r2SCAN+rVV10 with HSE06 band edges run on film of TbMg (100) on YCuS2 (101) (remark: this method failed a lab check: a barrier's change between two metals on one substrate; 4f levels left out) finished: electron barrier = 0.357 eV, hole barrier = 2.29 eV
r2SCAN+rVV10 with HSE06 band edges run on film of Co2Si (100) on InGaN2 (110) [wurtzite (10-10)] (remark: this method failed a lab check: a barrier's change between two metals on one substrate) finished: electron barrier = -0.0450 eV, hole barrier = 1.64 eV
r2SCAN with HSE06 band edges run on IrSi on GaSb (110) (remark: this method failed a lab check: a barrier's change between two contacts on one III–V crystal; this method failed a lab check: a barrier's change between two nitrides or other such compounds on Si or Ge) finished: electron barrier = 0.216 eV, hole barrier = 0.322 eV
r2SCAN+rVV10 with HSE06 band edges run on film of K (100) on Rh2O3 (100) (remark: this method failed a lab check: a barrier's change between two metals on one substrate) finished: electron barrier = 1.11 eV, hole barrier = 1.45 eV
r2SCAN+rVV10 with HSE06 band edges run on Fm-3m VN(100) on F-43m ZrCoBi(100) (remark: this method failed a lab check: a barrier's change between two metals on one substrate) finished: electron barrier = 0.673 eV, hole barrier = 0.623 eV
r2SCAN+rVV10 with HSE06 band edges run on film of Nb5Si3 (101) on Ta3N5 (001) (remark: this method failed a lab check: a barrier's change between two metals on one substrate) finished: electron barrier = 0.278 eV, hole barrier = 1.96 eV
r2SCAN+rVV10 with HSE06 band edges run on Pm-3m LaZn(110) on I4/mmm Ba2HfS4(001) (remark: this method failed a lab check: a barrier's change between two metals on one substrate) finished: electron barrier = -0.776 eV, hole barrier = 2.40 eV
r2SCAN+rVV10 with HSE06 band edges run on film of Ag (111) on Tb2O2Te (101), lattice match 4 (remark: this method failed a lab check: a barrier's change between two metals on one substrate; 4f levels left out) finished: electron barrier = 1.05 eV, hole barrier = 0.716 eV